Relaxed structures from a DFT study of O on Si's site at the Frank partial of interstitial type in Si (Fd-3m)

They can include metastable forms and reference structures, such as a clean host or a free molecule. Learned potentials proposed many of the starting structures, and made any amorphous part.

The defect in the dipole's cell (OSi623), relaxed in r2SCAN:
624
Lattice="20.0514 -20.3168 -0.0005 20.2121 20.3168 -0.0013 0 0 15.3992" pbc="T T T"
Si 25.356 -12.389 0.024
Si 18.657 -9.764 0.019
Si 14.14 -6.779 0.042
Si 25.558 6.789 0.034
Si 18.797 9.021 0.041
Si 21.046 9.773 0.017
Si 14.336 12.402 0.024
Si 25.378 -10.046 0.088
Si 27.659 -9.517 0.124
Si 20.901 -9.008 0.083
Si 27.654 -7.134 0.136
Si 20.925 -6.658 0.108
Si 29.918 -6.552 0.141
Si 23.203 -5.969 0.124
Si 16.372 -5.903 0.094
Si 16.386 -3.526 0.137
Si 11.808 -2.824 0.125
Si 21.033 2.75 0.135
Si 27.892 2.825 0.115
Si 23.31 3.533 0.119
Si 23.324 5.914 0.064
Si 16.491 5.978 0.108
Si 9.77 6.563 0.139
Si 18.77 6.669 0.083
Si 12.036 7.142 0.127
Si 12.032 9.526 0.117
Si 14.318 10.058 0.067
Si 29.936 -4.155 0.181
Si 23.244 -3.593 0.157
Si 25.53 -2.884 0.178
Si 18.662 -2.741 0.15
Si 18.709 -0.369 0.207
Si 20.984 0.378 0.204
Si 14.165 2.881 0.182
Si 16.448 3.601 0.151
Si 9.752 4.164 0.181
Si 25.519 -0.462 0.285
Si 14.18 0.452 0.3
Si 11.916 -0.304 0.431
Si 27.778 0.307 0.424
Si 8.299 -1.339 1.47
Si 31.388 1.349 1.464
Si 6.011 -1.133 1.592
Si 33.736 -1.117 1.643
Si 5.952 1.129 1.649
Si 33.676 1.144 1.584
Si 19.749 -19.143 1.729
Si 35.847 -1.946 1.726
Si 3.842 1.963 1.731
Si 37.812 1.976 1.715
Si 22.09 18.354 1.722
Si 19.943 19.163 1.735
Si 17.558 -16 1.81
Si 19.755 -15.217 1.815
Si 13.072 -13.216 1.848
Si 19.757 -12.893 1.834
Si 6.389 -4.767 1.836
Si 8.508 -3.636 1.837
Si 31.183 3.645 1.827
Si 33.301 4.776 1.821
Si 19.937 15.221 1.845
Si 22.132 16.012 1.829
Si 24.112 -16.053 1.866
Si 15.256 -12.243 1.861
Si 21.984 -12.145 1.913
Si 15.266 -9.887 1.903
Si 10.804 -9.578 1.876
Si 17.49 -9.03 1.933
Si 10.863 -7.2 1.887
Si 33.33 -4.731 1.896
Si 35.625 -4.245 1.863
Si 6.357 4.744 1.898
Si 28.829 7.209 1.872
Si 22.198 9.033 1.943
Si 28.883 9.589 1.879
Si 24.429 9.89 1.918
Si 17.706 12.157 1.918
Si 24.434 12.248 1.882
Si 19.94 12.888 1.893
Si 26.619 13.223 1.861
Si 13.25 13.26 1.948
Si 26.435 -13.246 1.951
Si 22.006 -9.812 2.006
Si 24.279 -9.183 2.014
Si 24.304 -6.82 2.045
Si 17.523 -6.676 2.014
Si 12.99 -6.044 1.977
Si 19.781 -5.891 2.036
Si 12.975 -3.61 2.043
Si 26.722 3.607 2.03
Si 19.912 5.892 2.011
Si 26.71 6.045 1.962
Si 22.175 6.67 1.987
Si 15.384 6.827 2.028
Si 15.408 9.191 1.992
Si 17.683 9.821 1.963
Si 10.944 10.447 2.048
Si 28.725 -10.437 2.057
Si 30.998 -7.49 2.051
Si 26.584 -6.201 2.063
Si 26.621 -3.793 2.094
Si 19.812 -3.527 2.071
Si 28.899 -3.149 2.141
Si 15.246 -2.784 2.09
Si 22.098 -2.791 2.085
Si 22.122 -0.414 2.136
Si 17.57 0.411 2.141
Si 24.463 2.747 2.051
Si 17.592 2.791 2.079
Si 10.788 3.154 2.141
Si 19.879 3.527 2.056
Si 13.068 3.796 2.092
Si 13.104 6.205 2.055
Si 8.688 7.5 2.051
Si 15.311 -0.374 2.201
Si 24.388 0.35 2.183
Si 28.811 -0.71 2.423
Si 10.879 0.713 2.43
Si 8.825 -0.07 3.334
Si 30.863 0.076 3.326
Si 5.036 -1.925 3.539
Si 34.65 1.933 3.531
Si 32.536 -1.589 3.563
Si 2.882 -1.155 3.639
Si 36.806 1.167 3.629
Si 7.153 1.598 3.569
Si 20.759 -18.341 3.66
Si 20.828 -16 3.745
Si 16.458 -15.238 3.74
Si 18.643 -12.133 3.749
Si 36.843 -1.145 3.651
Si 2.846 1.158 3.654
Si 34.501 4.221 3.736
Si 18.931 18.359 3.667
Si 23.04 -15.25 3.794
Si 16.419 -12.92 3.779
Si 23.065 -12.934 3.846
Si 11.941 -10.245 3.8
Si 18.646 -9.8 3.824
Si 14.097 -9.182 3.823
Si 9.713 -6.544 3.802
Si 5.184 -4.214 3.751
Si 9.73 -4.153 3.787
Si 32.245 -3.874 3.817
Si 7.441 3.884 3.82
Si 29.956 4.159 3.774
Si 29.97 6.549 3.786
Si 32.098 7.708 3.768
Si 25.582 9.18 3.849
Si 27.746 10.249 3.811
Si 21.052 12.115 3.822
Si 27.789 12.614 3.792
Si 23.265 12.922 3.803
Si 16.615 12.961 3.84
Si 23.228 15.244 3.76
Si 16.645 15.276 3.792
Si 18.862 16.016 3.767
Si 25.346 -12.386 3.877
Si 20.878 -9.023 3.936
Si 14.145 -6.798 3.9
Si 23.324 5.911 3.916
Si 18.771 6.67 3.932
Si 25.559 6.787 3.887
Si 18.798 9.022 3.89
Si 21.048 9.773 3.865
Si 14.319 10.058 3.915
Si 14.336 12.402 3.873
Si 25.329 -10.043 3.957
Si 27.627 -9.517 3.983
Si 27.647 -7.137 3.986
Si 20.914 -6.673 3.96
Si 29.913 -6.556 3.991
Si 16.413 -6.019 4.002
Si 23.192 -5.977 3.973
Si 29.932 -4.158 4.03
Si 16.404 -3.601 4.016
Si 23.238 -3.601 4.007
Si 25.524 -2.889 4.028
Si 11.805 -2.823 3.975
Si 18.66 -2.762 4.005
Si 21.031 2.744 3.985
Si 27.887 2.822 3.964
Si 14.164 2.886 4.026
Si 23.309 3.529 3.97
Si 16.448 3.602 3.998
Si 9.754 4.164 4.031
Si 16.491 5.979 3.956
Si 9.772 6.562 3.99
Si 12.037 7.143 3.978
Si 12.035 9.526 3.964
Si 25.515 -0.466 4.135
Si 18.707 -0.384 4.058
Si 20.98 0.369 4.053
Si 14.177 0.461 4.142
Si 11.916 -0.303 4.28
Si 27.774 0.303 4.274
Si 8.298 -1.338 5.321
Si 31.385 1.342 5.313
Si 6.011 -1.132 5.442
Si 33.673 1.143 5.435
Si 33.734 -1.118 5.494
Si 5.952 1.13 5.499
Si 19.749 -19.139 5.585
Si 35.846 -1.943 5.579
Si 3.842 1.964 5.58
Si 37.81 1.975 5.564
Si 22.089 18.353 5.574
Si 19.943 19.165 5.588
Si 24.111 -16.052 5.714
Si 17.552 -16.003 5.658
Si 19.744 -15.211 5.672
Si 19.742 -12.885 5.677
Si 15.206 -12.273 5.695
Si 15.225 -9.924 5.737
Si 10.821 -9.579 5.738
Si 10.863 -7.2 5.737
Si 6.387 -4.765 5.687
Si 33.33 -4.73 5.745
Si 35.626 -4.243 5.714
Si 8.506 -3.635 5.688
Si 31.175 3.636 5.676
Si 6.356 4.745 5.747
Si 33.288 4.762 5.669
Si 33.251 7.081 5.686
Si 28.835 7.209 5.728
Si 28.893 9.59 5.737
Si 24.433 12.248 5.733
Si 19.94 12.887 5.743
Si 26.616 13.225 5.712
Si 19.937 15.218 5.697
Si 22.132 16.011 5.679
Si 26.433 -13.245 5.8
Si 21.962 -12.127 5.773
Si 17.513 -9.32 5.825
Si 12.989 -6.046 5.825
Si 26.714 6.045 5.815
Si 22.174 6.67 5.837
Si 22.195 9.033 5.794
Si 15.408 9.191 5.84
Si 17.684 9.82 5.812
Si 24.424 9.89 5.77
Si 17.706 12.156 5.768
Si 13.251 13.261 5.797
Si 28.732 -10.437 5.897
Si 21.879 -9.793 5.935
Si 24.203 -9.183 5.895
Si 30.998 -7.49 5.899
Si 17.575 -6.871 5.948
Si 24.29 -6.823 5.898
Si 26.576 -6.206 5.913
Si 19.778 -5.925 5.901
Si 26.617 -3.797 5.943
Si 12.974 -3.609 5.89
Si 19.805 -3.552 5.925
Si 15.238 -2.761 5.916
Si 22.092 -2.803 5.935
Si 24.462 2.745 5.901
Si 17.592 2.794 5.925
Si 19.879 3.528 5.904
Si 26.723 3.606 5.881
Si 13.069 3.796 5.94
Si 19.912 5.893 5.86
Si 13.105 6.206 5.905
Si 15.385 6.827 5.877
Si 8.687 7.5 5.9
Si 10.949 10.447 5.892
Si 28.897 -3.151 5.99
Si 15.308 -0.358 6.037
Si 22.118 -0.422 5.985
Si 24.384 0.346 6.032
Si 17.569 0.417 5.986
Si 10.79 3.154 5.991
Si 28.81 -0.71 6.274
Si 10.879 0.714 6.279
O 18.199 -10.342 6.971
Si 8.825 -0.068 7.183
Si 30.863 0.077 7.179
Si 18.499 -11.934 7.427
Si 5.032 -1.92 7.389
Si 32.536 -1.587 7.416
Si 7.153 1.6 7.418
Si 34.65 1.936 7.38
Si 20.753 -18.321 7.515
Si 2.878 -1.148 7.489
Si 36.844 -1.138 7.503
Si 2.839 1.168 7.504
Si 36.808 1.177 7.484
Si 18.93 18.36 7.516
Si 20.818 -15.973 7.602
Si 16.456 -15.242 7.586
Si 23.038 -15.246 7.639
Si 16.384 -12.927 7.609
Si 5.182 -4.21 7.601
Si 9.73 -4.152 7.636
Si 29.961 4.162 7.628
Si 34.498 4.225 7.583
Si 29.982 6.553 7.643
Si 32.117 7.714 7.631
Si 27.788 12.615 7.642
Si 23.227 15.245 7.61
Si 16.645 15.275 7.642
Si 18.861 16.017 7.617
Si 23.061 -12.932 7.689
Si 25.345 -12.385 7.725
Si 11.973 -10.239 7.664
Si 14.148 -9.181 7.694
Si 14.151 -6.79 7.744
Si 9.713 -6.543 7.651
Si 32.247 -3.872 7.667
Si 7.441 3.885 7.668
Si 25.559 6.788 7.737
Si 18.797 9.021 7.74
Si 25.582 9.181 7.699
Si 21.046 9.773 7.716
Si 27.745 10.25 7.661
Si 21.051 12.114 7.672
Si 14.336 12.401 7.723
Si 23.264 12.923 7.654
Si 16.615 12.961 7.69
Si 25.357 -10.041 7.781
Si 27.647 -9.516 7.817
Si 27.65 -7.134 7.833
Si 20.922 -6.646 7.835
Si 29.916 -6.553 7.839
Si 23.207 -5.969 7.832
Si 16.394 -5.939 7.787
Si 16.396 -3.549 7.828
Si 11.804 -2.821 7.822
Si 18.663 -2.744 7.846
Si 21.033 2.749 7.833
Si 27.891 2.825 7.816
Si 23.31 3.532 7.819
Si 16.449 3.602 7.847
Si 23.325 5.913 7.766
Si 16.492 5.979 7.805
Si 9.772 6.563 7.839
Si 18.771 6.67 7.781
Si 12.037 7.143 7.826
Si 12.035 9.526 7.811
Si 14.32 10.058 7.763
Si 20.786 -8.967 7.931
Si 29.935 -4.156 7.88
Si 23.242 -3.592 7.859
Si 25.529 -2.884 7.878
Si 18.709 -0.37 7.903
Si 20.984 0.376 7.901
Si 14.164 2.887 7.874
Si 9.754 4.165 7.88
Si 25.517 -0.462 7.984
Si 14.177 0.462 7.987
Si 11.916 -0.302 8.129
Si 27.777 0.307 8.124
Si 8.298 -1.337 9.17
Si 31.391 1.354 9.163
Si 6.01 -1.13 9.292
Si 33.736 -1.114 9.345
Si 5.952 1.131 9.348
Si 33.678 1.148 9.286
Si 19.747 -19.138 9.43
Si 19.671 -12.671 9.439
Si 35.846 -1.943 9.428
Si 3.845 1.968 9.428
Si 37.818 2 9.413
Si 22.088 18.357 9.423
Si 19.941 19.166 9.436
Si 17.562 -15.971 9.507
Si 19.713 -15.062 9.466
Si 13.089 -13.198 9.548
Si 6.385 -4.762 9.537
Si 8.505 -3.633 9.537
Si 31.19 3.652 9.527
Si 33.309 4.789 9.522
Si 19.937 15.219 9.547
Si 22.131 16.014 9.529
Si 24.11 -16.048 9.559
Si 26.435 -13.244 9.647
Si 15.278 -12.218 9.556
Si 21.959 -12.106 9.603
Si 15.426 -9.859 9.556
Si 10.821 -9.577 9.581
Si 17.708 -8.964 9.634
Si 10.864 -7.198 9.584
Si 33.33 -4.73 9.596
Si 35.626 -4.243 9.564
Si 6.357 4.747 9.595
Si 28.837 7.212 9.578
Si 22.194 9.033 9.644
Si 28.894 9.591 9.584
Si 24.424 9.891 9.62
Si 17.706 12.156 9.618
Si 24.432 12.249 9.582
Si 19.94 12.887 9.593
Si 26.615 13.228 9.562
Si 13.251 13.261 9.647
Si 28.735 -10.436 9.744
Si 22.029 -9.779 9.722
Si 24.305 -9.164 9.72
Si 30.999 -7.489 9.748
Si 24.316 -6.806 9.749
Si 17.56 -6.636 9.715
Si 12.99 -6.042 9.668
Si 19.801 -5.834 9.747
Si 12.974 -3.604 9.737
Si 26.726 3.611 9.731
Si 19.912 5.893 9.71
Si 26.716 6.048 9.665
Si 22.174 6.671 9.687
Si 15.385 6.827 9.727
Si 8.689 7.5 9.748
Si 15.408 9.191 9.69
Si 17.683 9.82 9.662
Si 10.951 10.447 9.74
Si 26.595 -6.193 9.765
Si 26.627 -3.786 9.793
Si 19.824 -3.486 9.778
Si 28.904 -3.143 9.84
Si 15.237 -2.754 9.757
Si 22.11 -2.772 9.786
Si 22.129 -0.4 9.836
Si 17.57 0.419 9.835
Si 17.592 2.796 9.775
Si 24.467 2.753 9.751
Si 10.79 3.155 9.84
Si 19.88 3.529 9.754
Si 13.069 3.797 9.789
Si 13.105 6.206 9.754
Si 15.307 -0.353 9.884
Si 24.394 0.359 9.883
Si 28.815 -0.705 10.123
Si 10.88 0.715 10.128
Si 8.826 -0.068 11.033
Si 30.866 0.085 11.027
Si 5.028 -1.914 11.238
Si 34.655 1.944 11.231
Si 20.747 -18.284 11.339
Si 32.536 -1.584 11.265
Si 2.873 -1.138 11.337
Si 36.846 -1.134 11.348
Si 2.829 1.181 11.349
Si 36.812 1.181 11.326
Si 7.154 1.599 11.268
Si 20.798 -15.921 11.397
Si 16.467 -15.216 11.442
Si 34.512 4.235 11.437
Si 18.931 18.36 11.365
Si 23.033 -15.243 11.48
Si 16.436 -12.894 11.48
Si 23.056 -12.931 11.523
Si 18.643 -12.065 11.477
Si 12.006 -10.23 11.484
Si 14.2 -9.167 11.497
Si 9.713 -6.541 11.498
Si 5.18 -4.206 11.451
Si 9.73 -4.151 11.485
Si 32.248 -3.869 11.517
Si 7.441 3.885 11.517
Si 29.967 4.167 11.476
Si 29.991 6.558 11.489
Si 32.129 7.722 11.475
Si 25.582 9.182 11.547
Si 27.745 10.251 11.507
Si 21.051 12.114 11.522
Si 27.788 12.616 11.49
Si 23.264 12.924 11.503
Si 16.615 12.961 11.54
Si 23.226 15.246 11.459
Si 16.645 15.275 11.491
Si 18.86 16.017 11.467
Si 25.344 -12.383 11.568
Si 25.381 -10.042 11.637
Si 18.688 -9.733 11.598
Si 14.158 -6.779 11.584
Si 16.385 -5.898 11.642
Si 23.325 5.915 11.616
Si 18.77 6.67 11.632
Si 25.56 6.79 11.587
Si 18.796 9.021 11.59
Si 21.045 9.773 11.566
Si 14.32 10.057 11.613
Si 14.336 12.401 11.573
Si 27.664 -9.515 11.672
Si 20.931 -8.997 11.656
Si 27.658 -7.133 11.685
Si 20.934 -6.645 11.661
Si 29.921 -6.551 11.691
Si 23.21 -5.959 11.677
Si 29.937 -4.153 11.73
Si 23.25 -3.584 11.708
Si 16.391 -3.517 11.683
Si 25.535 -2.878 11.729
Si 11.805 -2.819 11.671
Si 18.664 -2.726 11.703
Si 21.034 2.754 11.685
Si 27.895 2.828 11.665
Si 14.163 2.888 11.724
Si 23.312 3.535 11.669
Si 16.449 3.602 11.698
Si 9.755 4.164 11.73
Si 16.491 5.979 11.655
Si 9.773 6.562 11.688
Si 12.039 7.141 11.677
Si 12.035 9.525 11.662
Si 25.522 -0.457 11.835
Si 18.71 -0.358 11.758
Si 20.986 0.383 11.753
Si 14.177 0.464 11.837
Si 11.916 -0.301 11.978
Si 27.781 0.311 11.974
Si 8.299 -1.337 13.019
Si 31.392 1.353 13.014
Si 6.011 -1.131 13.141
Si 33.679 1.15 13.133
Si 33.737 -1.112 13.193
Si 5.95 1.131 13.196
Si 19.752 -19.123 13.264
Si 35.848 -1.941 13.273
Si 3.841 1.965 13.275
Si 37.812 1.988 13.265
Si 22.088 18.358 13.271
Si 19.945 19.178 13.278
Si 24.106 -16.051 13.404
Si 17.56 -15.987 13.36
Si 19.753 -15.188 13.368
Si 13.082 -13.207 13.398
Si 19.753 -12.859 13.395
Si 15.266 -12.231 13.412
Si 10.842 -9.574 13.413
Si 10.867 -7.197 13.43
Si 6.387 -4.763 13.384
Si 33.331 -4.729 13.445
Si 35.626 -4.241 13.412
Si 8.507 -3.633 13.387
Si 31.189 3.65 13.377
Si 6.353 4.745 13.441
Si 33.307 4.783 13.372
Si 28.841 7.213 13.423
Si 28.906 9.593 13.421
Si 24.433 12.249 13.431
Si 19.94 12.887 13.443
Si 26.617 13.227 13.41
Si 19.937 15.219 13.396
Si 22.131 16.015 13.377
Si 26.433 -13.246 13.492
Si 21.988 -12.136 13.465
Si 15.289 -9.874 13.456
Si 17.509 -9.005 13.51
Si 12.991 -6.042 13.514
Si 26.718 6.049 13.512
Si 22.173 6.671 13.536
Si 22.194 9.034 13.493
Si 15.406 9.19 13.542
Si 17.682 9.82 13.513
Si 24.423 9.892 13.468
Si 17.705 12.156 13.468
Si 13.252 13.262 13.498
Si 28.742 -10.438 13.599
Si 22.03 -9.803 13.565
Si 24.299 -9.176 13.568
Si 31.001 -7.489 13.6
Si 24.313 -6.813 13.596
Si 17.529 -6.65 13.565
Si 26.592 -6.195 13.613
Si 19.789 -5.874 13.586
Si 26.626 -3.788 13.643
Si 12.974 -3.603 13.585
Si 19.817 -3.512 13.621
Si 22.104 -2.782 13.635
Si 15.232 -2.742 13.615
Si 17.592 2.799 13.628
Si 24.466 2.752 13.6
Si 19.88 3.531 13.605
Si 26.727 3.611 13.58
Si 13.07 3.792 13.643
Si 19.911 5.895 13.56
Si 13.105 6.203 13.606
Si 15.384 6.826 13.578
Si 8.688 7.499 13.597
Si 10.956 10.447 13.593
Si 28.903 -3.144 13.69
Si 22.126 -0.406 13.685
Si 15.305 -0.346 13.739
Si 17.569 0.423 13.69
Si 24.392 0.356 13.732
Si 10.789 3.154 13.691
Si 28.814 -0.706 13.973
Si 10.88 0.713 13.98
Si 8.824 -0.068 14.883
Si 30.866 0.082 14.876
Si 5.036 -1.924 15.088
Si 32.537 -1.585 15.112
Si 7.151 1.6 15.117
Si 34.653 1.939 15.081
Si 20.76 -18.341 15.203
Si 2.882 -1.153 15.187
Si 36.845 -1.141 15.198
Si 2.847 1.161 15.201
Si 36.808 1.172 15.178
Si 18.934 18.366 15.209
Si 20.833 -16.001 15.285
Si 23.047 -15.258 15.338
Si 16.463 -15.23 15.293
Si 16.428 -12.909 15.332
Si 18.641 -12.101 15.328
Si 9.718 -6.544 15.348
Si 5.184 -4.213 15.301
Si 9.732 -4.153 15.335
Si 29.963 4.164 15.325
Si 34.508 4.228 15.287
Si 29.984 6.555 15.339
Si 32.119 7.716 15.326
Si 27.751 10.251 15.349
Si 27.791 12.616 15.338
Si 23.227 15.246 15.308
Si 16.646 15.277 15.34
Si 18.862 16.021 15.314
Si 23.077 -12.946 15.386
Si 11.958 -10.236 15.353
Si 14.118 -9.17 15.382
Si 32.247 -3.871 15.366
Si 7.437 3.886 15.366
Si 25.586 9.182 15.392
Si 21.052 12.114 15.372
Si 23.265 12.924 15.352
Si 16.616 12.962 15.389
